Computed values

| crystal | symmetry | system | method | remark | result |
|---|---|---|---|---|---|
| corundum (aluminum oxide) | - | point defect Ru_i, charge +1, spin 1/2, about Ci symmetry, nucleus: O with 4 Al at 1.89 to 2.13 Å and 1 Ru at 2.08 Å, 2.08 Å from the atom with the most spin, mean of 4 alike | r2SCAN on HSE06 geometries | the sign means little, as η is near 1 | ¹⁷O CQ 2.15 MHz |
| monoclinic HfO2 | P21/c | Mg on Hf's site next to interstitial Li, charge 0, spin 1/2, about C1 symmetry, nucleus: O with 1 Li at 1.97 Å and 3 Hf at 2.08 to 2.25 Å, 2.63 Å from the atom with the most spin | DD-PBE0 on HSE06 geometries | this charge is never the stable one; the sign means little, as η is near 1 | ¹⁷O CQ 1.87 MHz |
| monoclinic zirconium dioxide | - | (V_O–Ti_Zr) defect complex, charge -1, spin 1/2, on the O site with 3 Zr at a mean 2.09 Å, about C1 symmetry, nucleus: O with 2 Zr at 2.03 to 2.12 Å and 1 Ti at 2.04 Å, 2.04 Å from the atom with the most spin | HSE06 | the sign means little, as η is near 1 | ¹⁷O CQ -0.65 MHz; asymmetry parameter of the electric-field-gradient (EFG) tensor 0.92 |
| β-gallium(III) oxide | C2/m | (In_Ga–Fe_Ga) defect complex, charge 0, spin 5/2, on the Ga site with 6 O at a mean 2.00 Å and the Ga site with 6 O at a mean 2.00 Å, about C1 symmetry, nucleus: O with 2 Ga at 1.84 Å and 1 Fe at 1.97 Å, 1.97 Å from the atom with the most spin | r2SCAN on HSE06 geometries | - | ¹⁷O CQ 5.75 MHz; ∫(ρ↑ − ρ↓) dV over the atom's Voronoi cell 0.120 electrons |